Within PBEsol ΔSCF on r2SCAN+rVV10 geometries, a surface Ga atom (bonded to 3 O, and to Cl of the adsorbate; 0.2 Å below the adsorbate-free surface's top heavy atom; one of 2 alike) beside reacted BCl3 (split into BCl2 (on Ga and O) and Cl (on Ga)) on adsorbate-free β-Ga₂O₃(010) (coverage 0.73 per nm²) (remark: its lab check passed, but had no case like this; the surface is metastable, as it has a lower form; its calibration, in a metal, may not carry over; other products may be lower) is found to have a Ga 2p3/2 core-level binding energy (CLBE, from the surface's pre-adsorption vacuum level, aligned to one measured peak) of 1123.02 eV.